Computed values

## Ba2YNbO6 in I4/m, electrons
HSE06 with spin–orbit coupling results
highest power factor over relaxation time (300 K): 33 ×10¹⁰ W/(m K² s)
highest power factor over relaxation time (600 K): 70 ×10¹⁰ W/(m K² s)
highest power factor over relaxation time (900 K): 100 ×10¹⁰ W/(m K² s)

## cubic BaZrO3 in Pm-3m, electrons
HSE06 with spin–orbit coupling results
highest power factor over relaxation time (300 K): 12 ×10¹⁰ W/(m K² s)
highest power factor over relaxation time (600 K): 39 ×10¹⁰ W/(m K² s)
highest power factor over relaxation time (900 K): 75 ×10¹⁰ W/(m K² s)

## STGS in P321, trigonal, p-type carriers
HSE06 with spin–orbit coupling results
highest power factor over relaxation time (300 K): 12 ×10¹⁰ W/(m K² s)
highest power factor over relaxation time (600 K): 11 ×10¹⁰ W/(m K² s)
highest power factor over relaxation time (900 K): 11 ×10¹⁰ W/(m K² s)

## Zn2GeSiAs4 in I-42m, electrons
r²SCAN with spin–orbit coupling results
remark: The undoped crystal's own electrons and holes change the coefficient by 10 μV/K or more up to 10¹⁹ per cm³ at 300 K, up to 10¹⁹ at 600 K and up to 10²⁰ at 900 K, and the second set's often at heavier doping and lower temperature too. Those values hang on the overlap, and on giving electrons and holes the same relaxation time. r2SCAN can close a real gap. HSE06 gives these bands a gap of 0.35 eV
highest power factor over relaxation time (with a coefficient of at least 100 microvolt per K, 300 K): 3.3 ×10¹⁰ W/(m K² s)
highest power factor over relaxation time (with a coefficient of at least 100 microvolt per K, 600 K): 10 ×10¹⁰ W/(m K² s)
highest power factor over relaxation time (with a coefficient of at least 100 microvolt per K, 900 K): 23 ×10¹⁰ W/(m K² s)